When SrRh2O6 (P-31m, No. 162) is calculated with r²SCAN, the hole eff. mass (ab plane) is 2.9 m_0 and the hole effective mass along [001] is 4.0 m_0.
When LiYSeS (R3m, No. 160) is calculated with r²SCAN, the hole eff. mass (ab plane) is 1.5 m_0 and the hole effective mass along [001] is 0.59 m_0.
When Cs2La10Co2I17 (C2/m) is calculated with r²SCAN+rVV10, the hole effective mass along b is 2.7 m_0 and the effective hole mass parallel to a is 4.7 m_0.
When BaSr(SeO3)2 (R-3, No. 148) is calculated with r²SCAN, the hole eff. mass (ab plane) is 5.4 m_0 and the hole effective mass along [001] is 1.2 m_0.
We ran r²SCAN on Ac2MgSnO6 (P21/c, No. 14) and found that its mh* at 26° from [101] is 1.6 m_0, its hole effective mass along b is 1.7 m_0 and its mh* at 9° from [10−1] is 3.1 m_0.
When KCrSeS (R3m, No. 160) is calculated with r²SCAN, the hole eff. mass (ab plane) is 2.5 m_0 and the hole effective mass along [001] is 8.3 m_0.
When CdFe2AsO4 (C2/c, No. 15) is calculated with r²SCAN+U, the effective hole mass along a direction tilted 3° from the c axis is 0.070 m_0, the hole effective mass along b is 2.3 m_0 and the mh at 3° to the (100) plane normal is 5.3 m_0.
When Zn4B2O7 (C2, No. 5) is calculated with r²SCAN, the valence-band hole effective mass at an angle of 21° to the reciprocal axis c* is 4.9 m_0, the hole effective mass along b is 10 m_0 and the mh* at 4° from [10−1] is 14 m_0.
We ran r²SCAN+U+rVV10 on NH4MnCl3 (P21/c, No. 14) and found that its mh* (2° from a) is 1.8 m_0, its valence-band hole effective mass at an angle of 2° to the reciprocal axis c* is 14 m_0 and its hole effective mass along b is 30 m_0.
When ScInO2Cl2 (Pmm2, No. 25) is calculated with r²SCAN+rVV10, the hole effective mass along b is 0.84 m_0, the effective hole mass parallel to a is 2.6 m_0 and the hole effective mass along [001] is 6.3 m_0.
We ran r²SCAN on CaMg2WN4 (Pmn21, No. 31) and found that its effective hole mass parallel to a is 2.9 m_0, its hole effective mass along b is 3.0 m_0 and its hole effective mass along [001] is 5.2 m_0.
We ran r²SCAN+rVV10 on C24H36N10Ni (P-1) and found that its effective hole mass parallel to a is 3.4 m_0 and its hole effective mass at 7° from the normal to the ac plane is 23 m_0.
We ran r²SCAN+U on Sc3WO7 (C2221) and found that its hole effective mass along b is 3.9 m_0, its effective hole mass parallel to a is 6.2 m_0 and its hole effective mass along [001] is 11 m_0.
We ran r²SCAN+rVV10 on C2H12CuN8O8 (C2/c, No. 15) and found that its mh* (2° from a) is 6.5 m_0 and its hole effective mass along b is 11 m_0.
We ran r²SCAN+rVV10 on C20H20I3N4O2Re (P-1, No. 2) and found that its hole effective mass along [001] is 2.3 m_0 and its mh* (19° from b) is 18 m_0.
We ran r²SCAN on La2GeO4Se (Pbcm, No. 57) and found that its hole effective mass along b is 0.37 m_0 and its effective hole mass parallel to a is 7.2 m_0.
When CaWON2 (Pmc21, No. 26) is calculated with r²SCAN, the hole effective mass along b is 1.1 m_0, the effective hole mass parallel to a is 1.1 m_0 and the hole effective mass along [001] is 1.1 m_0.
When Li2CuP4O12 (P-1, No. 2) is calculated with r²SCAN, the mh* at 10° from [1−10] is 1.6 m_0, the mh at 22° to the (100) plane normal is 16 m_0 and the valence-band hole effective mass at an angle of 4° to the reciprocal axis c* is 37 m_0.
We ran r²SCAN+U on NiFeTeO6 (P42nm, No. 102) and found that its hole eff. mass (ab plane) is 1.2 m_0.
When BaCaSe2 (R-3m, No. 166) is calculated with r²SCAN+rVV10, the hole eff. mass (ab plane) is 0.85 m_0 and the hole effective mass along [001] is 0.61 m_0.
We ran r²SCAN+U on Rb2KUCl8 (P2/m, No. 10) and found that its mh* at 9° from [10−1] is 6.8 m_0 and its mh* at 23° from [101] is 22 m_0.
When LuYS3 (Cmcm, No. 63) is calculated with r²SCAN, the hole effective mass along [001] is 0.35 m_0, the hole effective mass along b is 1.4 m_0 and the effective hole mass parallel to a is 1.6 m_0.
When Ti3NbO8 (C2/m, No. 12) is calculated with r²SCAN+U, the effective hole mass along a direction tilted 45° from the c axis is 5.7 m_0 and the hole effective mass along b is 8.5 m_0.
When RbBiMo2O8 (P21/c, No. 14) is calculated with r²SCAN, the hole effective mass along [001] is 1.2 m_0, the hole effective mass along b is 6.3 m_0 and the mh* (⊥ bc plane) is 30 m_0.